Computed values

formula	space group	case	functional	remark	result
BSe	P-3m1	sheet, 2 layers	LDA+SOC	-	E_vac − E_CBM 3.2 eV
Pt2PdNi6	P42/mnm	Zn substituting for Pd, 1 in 4	r²SCAN	doubtful	M_tot per cell 22.29 μ_B
SrPb4Se5	Immm	(010) surface, 9.2 Å film	GGA-PBEsol	-	specific surface energy 0.3 J/m2
α-V2O5	Pmmn	(100) surface, 5.3 Å film	r²SCAN	-	ionization potential 8.7 eV
CuZr4Mg	No. 123	-	r²SCAN	-	near-Fermi-level density of states (DOS, window half-width ≈ 0.4 eV) 0.779 states/eV per atom
Nb5Ta2	No. 166	-	r2SCAN+SOC	-	atomic volume 18 Å³/atom
Ga2In2Se3Te	-	neutral Se vacancy (site 2 of 3) in a sheet, 32-atom simulation cell	HISS+SOC	-	calculated maximum bandgap in the neighbourhood of the Fermi energy 1.704 eV; calculated E_gap (HOMO-LUMO) 1.704 eV
In4PdY5	No. 123	-	PET-OMAD-S (machine-learned potential)	-	bulk modulus K 63 GPa